Formula, Space group, Method, Result
Eu3Be3AsP2, #189, r²SCAN+rVV10, ρ 6.27 g/cm3; E_hull (compound itself excluded from the hull) 28 meV per atom; cohesion energy 4.19 eV atom⁻¹; electronic DOS g(E_F) 0.63 per eV per atom
Hf3Ta2Si3, #193, DFT (PBE), formation energy from the elements -0.7 eV atom⁻¹
VRh3, #194, DFT (r2SCAN), ρ 11.13 g/cm3; cohesion energy 5.67 eV atom⁻¹; electronic DOS g(E_F) 0.58 per eV per atom
LaAl2Ge2, R-3m, DFT (PBE), ρ 4.72 g/cm3; E_hull (compound itself excluded from the hull) 31 meV per atom; cohesion energy 4.16 eV atom⁻¹; electronic DOS g(E_F) 0.19 per eV per atom